| formula | symmetry | system | theory | result |
|---|---|---|---|---|
| GaRh₆V | No. 123 | substitutional Ir on the Rh site (next to 8 Rh and 4 V), 1-in-24 replacement | MACE-MPA-0 (machine-learned potential) | substitution energy E_sub 0.0 eV |
| WHf₃O₈ | No. 3 | - | r2SCAN meta-GGA | lattice parameter a 4.837 Å; b-axis lattice constant 5.744 Å; c-axis lattice parameter 5.214 Å |